r²SCAN with HSE06 band edges gives Ti on 6H-SiC(0001) (remark: this method failed its lab check) a Φ_Bn of 0.95 eV and a Φ_Bp of 1.96 eV. As measured, Ti on SiC (6H) has a Schottky barrier for electrons of 1.1 eV ((000-1) face, laterally homogeneous, extrapolated to n=1, I/V) and a Schottky barrier for holes of 2.04 eV ((0001) face, p-type, not corrected for image-force lowering, internal photoemission yield).

r²SCAN with HSE06 band edges predicts that RuAl on ZnTe(001) (remark: this method failed a lab check: a barrier's change between two contacts on one III–V crystal; this method failed a lab check: a barrier's change between two nitrides or other such compounds on Si or Ge) has a Φ_Bn of 1.37 eV and a Φ_Bp of 0.59 eV.

r²SCAN+rVV10 with HSE06 band edges gives a NbB₂(101̄1)/LaOCl(001) Schottky contact (remark: this method failed a lab check: a barrier's change between two metals on one substrate) a Φ_Bn of 1.43 eV and a Φ_Bp of 4.18 eV.

r²SCAN+rVV10 with HSE06 band edges gives Pnma Pd3B(001) on F-43m SiC(110) (remark: this method failed a lab check: a barrier's change between two metals on one substrate) a Φ_Bn of 0.75 eV and a Φ_Bp of 1.47 eV.

r²SCAN with HSE06 band edges predicts that Sm on InGaP2(110) (remark: this method failed a lab check: a barrier's change between two contacts on one III–V crystal; this method failed a lab check: a barrier's change between two nitrides or other such compounds on Si or Ge; 4f levels left out) has a Φ_Bn of 0.76 eV and a Φ_Bp of 0.98 eV.

r²SCAN+rVV10 with HSE06 band edges gives a CoS₂(100)/AlInN₂(100) [wurtzite (11-20)] Schottky contact (remark: this method failed a lab check: a barrier's change between two metals on one substrate) a Φ_Bn of 0.27 eV and a Φ_Bp of 2.24 eV.

r²SCAN+rVV10 with HSE06 band edges predicts that a Ni₃Si(111)/BaMg₂Sb₂(0001) Schottky contact (remark: this method failed a lab check: a barrier's change between two metals on one substrate) has a Φ_Bn of -0.03 eV and a Φ_Bp of 1.19 eV.

r²SCAN+rVV10 with HSE06 band edges gives the Rh(001)/ZnWO₄(010) interface a Φ_Bn of 0.89 eV.

r²SCAN with HSE06 band edges gives Sc₅Sn₃ on GaSb(110) (remark: this method failed its lab check) a Φ_Bn of 0.22 eV and a Φ_Bp of 0.32 eV.

HSE06 hybrid DFT gives N substituting for Si at the type-B NiSi₂(111)/Si(111) interface (1.95×10¹⁴ per cm²) (remark: another sort of site lies lower; an idealized interface; the same calculation in r2SCAN failed its lab check) an electron Schottky barrier height of 0.79 eV and a hole Schottky barrier height of 0.36 eV.

r²SCAN with HSE06 band edges gives ErS on AlGaN₂(101̄0) (remark: this method failed its lab check; 4f levels left out) a Φ_Bn of 1.55 eV and a Φ_Bp of 2.64 eV.

r²SCAN with HSE06 band edges predicts that Zr₂Si on Si(110), with interfacial Mo (remark: this method failed its lab check) has a Φ_Bn of 0.38 eV and a Φ_Bp of 0.74 eV.